Calculated properties

C₁₂H₄₄N₄O₁₆P₄ (P1̄) by r2SCAN+rVV10 → V/N 8.0 Å³ per atom
CaLaPd₅Sb₂ (P4/mmm) by r2SCAN → V/N 20.7 Å³ per atom
Sr₂RhIr₃Ga₄ (P4̄m2) by r2SCAN → V/N 19.0 Å³ per atom
Sc₃Mg₂In₃ (Immm) by r2SCAN → V/N 22.4 Å³ per atom